apatite-type Ba<sub>5</sub>(AsO<sub>4</sub>)<sub>3</sub>F
functional: r²SCAN+rVV10
volume: 17.4 Å³ per atom

Ta2Al3C4 [P63/mmc]
functional: r2SCAN meta-GGA
volume: 11.1 Å³ per atom

Mg-In compound Mg<sub>5</sub>In [R32, no. 155]
functional: r2SCAN meta-GGA
volume: 22.5 Å³ per atom

HgSn<sub>7</sub>(SCN)<sub>8</sub>F<sub>8</sub> [Cm, no. 8]
functional: HSE06+D3
volume: 19.0 Å³ per atom